First-principles data

According to r2SCAN+rVV10 with HSE06 band edges, a substitutional Cd impurity at the Mg site in MgZnSe$_{2}$ (magnesium zinc selenide) (space group #115) (ordered structure, atoms exchanged with the bulk elements) (remark: not checked against measurements) has a defect formation enthalpy with the Fermi energy at midgap of 1.43 eV and an energetically most favorable charge state, Fermi level halfway between VBM and CBM of 0.00 e. According to r2SCAN+rVV10//rev-vdW-DF2, the reaction 4 Ti(CH3)Cl3(g) → Ti(s) + 3 TiCl4(g) + 4 CH3(g) (remark: this method missed its lab check, putting depositions too far uphill) has an electronic reaction energy ΔE$_{r}$ of 6.87 eV, a ΔG at 200 °C with each gas at 1 bar of 4.80 eV, a ΔG at 300 °C with each gas at 1 bar of 4.43 eV and a ΔG at 400 °C with each gas at 1 bar of 4.06 eV. According to HISS, a H interstitial neighboring a substitutional P impurity at the Si site in alpha-quartz silica (μ$_{tot}$(q = +2) = 0 μB, μ$_{tot}$(q = +1) = 1 μB) (remark: it has rearranged away from the named sites; one charge is never the lowest (negative U); the pair isn't bound at some charges; this method missed its lab check) has a (2+/+) charge transition level above the VBM of 4.58 eV and a (2+/+) charge transition level below the CBM of 4.39 eV. According to LAK on r2SCAN geometries, an O atom (bonded to 3 In and 1 Ga; 3.33 Å from the defect) at an O vacancy (charge +2; the missing O was bonded to 4 In; nearest metals In at 2.2 Å, In at 2.4 Å, In at 2.5 Å, In at 2.8 Å and Zn at 3.3 Å) in amorphous multicomponent oxide with In, Ga and Zn cations in a mole ratio of 3:1:1 (remark: such values missed their lab check; a learned potential made the glass; includes a lasting rearrangement of the glass; the sign means little, as η is near 1) has a ¹⁷O quadrupole coupling C_Q (eQV_zz/h) of 1.76 MHz. At the r2SCAN on PBEsol geometries level, a vacant Ta site at a ⟨100⟩-type edge dislocation in Ta (tantalum) (space group #229) (slip vector ⟨100⟩ on (011), line sense along ⟨011⟩, one defect per 9.3 Å of dislocation length) (remark: this method missed its lab check) shows an E$_{b}$ to the dislocation, positive if attractive of 2.67 eV. According to HSE06 on r2SCAN geometries, an In atom (bonded to 6 O; 3.96 Å from the defect) at interstitial H (charge -1; as H on metal; nearest metals In at 1.8 Å, In at 1.9 Å, In at 3.0 Å, In at 3.1 Å and In at 3.1 Å) in a-InGaO (In:Ga = 3:1) (remark: such values missed their lab check, which had only other elements; a learned potential made the glass; usually not the lowest form at this charge) has a ¹¹⁵In NQCC (C_Q) of 151 MHz. According to ωB97X-D3(BJ), the gas-phase ligand exchange Ni(Me-amd)2 + AlH3 → NiH(Me-amd) + AlH2(Me-amd) (Me-amd: N,N'-dimethylacetamidinate) (remark: spin-contaminated) has an entropy change at 298 K and 1 bar from the separated reactants to the singlet activated complex of step 1 of 2 of -167.1 J/(mol K) and a zero-point energy contribution to the transition-state enthalpy relative to the separated reactants (singlet pathway, step 1 of 2) of 12.1 kJ/mol. According to transition-state theory with Eckart tunneling on PBE0-D3(BJ)//ωB97X-D3(BJ), the gas-phase ligand exchange Ir(acac)(cod) + AlCl3 → Ir(cod)Cl + Al(acac)Cl2 (acac: acetylacetonate, cod: 1,5-cyclooctadiene) (remark: not checked against measurements; a lower saddle may exist; overstated, as the saddle lies below the reactants) has a log10 of the high-pressure-limit rate constant (cm³ molecule⁻¹ s⁻¹) at 100 °C of -13.6, a log10 of the high-pressure-limit rate constant (cm³ molecule⁻¹ s⁻¹) at 200 °C of -14.0, a log10 of the high-pressure-limit rate constant (cm³ molecule⁻¹ s⁻¹) at 300 °C of -14.2 and a log10 of the high-pressure-limit rate constant (cm³ molecule⁻¹ s⁻¹) at 400 °C of -14.4. According to optB88-vdW//rev-vdW-DF2, the reaction TaCp(NH)* → TaCpN* + H* on N-terminated ε-TaN(10-11) (remark: this method puts whole depositions too far uphill) has a reaction energy at infinite separation of the adsorbed species of -0.73 eV. At the rev-vdW-DF2 level, the reaction Al(C2H5)Cl* → Al(C2H5)* + Cl* on Al-terminated NiAl(100) (remark: this method puts whole depositions too far uphill) shows a reaction energy at infinite separation of the adsorbed species of -0.54 eV. At the hybrid DFT (HSE06) level, O interstitial near the amorphous HfO$_{2}$/amorphous InGaZnO$_{4}$ interface (0.8 Å into the amorphous HfO2 from interface 2, bonded to 1 Hf + 1 In + 1 O at charge 0, bonded to 3 Hf + 1 In at charge -2, Fermi level at the VBM of amorphous InGaZnO4, against O2 molecules) (remark: one site in one model; not converged with the cell's size; not checked against measurements) shows a formation energy for a defect charge of -2 of 5.23 eV. According to PBEsol on r2SCAN geometries, vacancy-mediated Bi diffusion in TiB$_{2}$ (titanium diboride) (space group #191) (Ti-site substitutional–vacancy pair, vacancy also on the Ti site) (remark: the same calculation in r2SCAN missed its lab check; may not be converged with the cell's size; an upper bound) has an activation energy for diffusion with a frozen-in vacancy concentration of 4.92 eV. At the DFT-PBEsol level, a 4-atom Ta cluster on monolayer MoTe2 (lowest form found, unreacted with the surface) (remark: the same calculation in r2SCAN+rVV10 missed its lab check) shows an energy per atom above the bulk-metal reference of 3.31 eV, an E$_{b}$ = (E$_{slab}$ + n E$_{atom}$ − E$_{cluster}$/slab)/n of 5.63 eV and an E$_{frag}$ (2 + 2 atoms, fragments adsorbed) of 5.28 eV. According to r2SCAN with semicore states, an O atom (bonded to 1 In, 1 Ga and 1 Zn at 1.86 to 2.06 Å) in amorphous multicomponent oxide with In, Ga and Zn cations in a mole ratio of 2:3:1 (sample 5, generated by quenching, no defect introduced) (remark: such values missed their lab check; a learned potential made the glass) has a ¹⁷O quadrupole coupling C_Q (eQV_zz/h) of 4.64 MHz. At the DFT (r2SCAN) level, an In atom (neighbours O at 2.04, 2.12, 2.15 and 2.30 Å; H at 1.81 Å; nearest metal Ga at 3.25 Å; 1.81 Å from the defect) at interstitial H (charge -1; as H on metal; nearest metals In at 1.8 Å, In at 1.9 Å, Ga at 2.6 Å, Ga at 3.0 Å and Ga at 3.1 Å) in a-InGaO (In:Ga = 1:2) (remark: such values missed their lab check, which had only other elements; a learned potential made the glass; usually not the lowest form at this charge; includes a lasting rearrangement of the glass) shows a ¹¹⁵In NQCC (C_Q) of -303 MHz and a quadrupole asymmetry parameter η of 0.51. According to HSE06 on r2SCAN geometries, Cl substituting for C at the Si-core basal-plane 90° Shockley partial in SiC (silicon carbide) (space group #186) (4H polytype, Burgers vector 1/3⟨1-100⟩, line along ⟨11-20⟩, glide plane (0001), core structure: glide set, with the double-period reconstruction, one defect per 12.3 Å of line) (remark: the same calculation in r2SCAN missed its lab check in Si) has a dislocation binding energy of the defect with charge +3, positive if attractive of 1.45 eV, a dislocation binding energy of the defect with charge +2, positive if attractive of 1.51 eV, a dislocation binding energy of the defect with charge +1, positive if attractive of 1.78 eV, a dislocation binding energy of the defect with charge 0, positive if attractive of 1.76 eV and a dislocation binding energy of the defect with charge -1, positive if attractive of 1.92 eV.